First-principles data

At the RPBE at r2SCAN's lattice level, C_i in β-Si3N4 (charge +2, Cs symmetry) (remark: the structure may be metastable in r2SCAN) shows a mean distance from C to 2 N neighbours (for the defect's C) of 1.405 Å.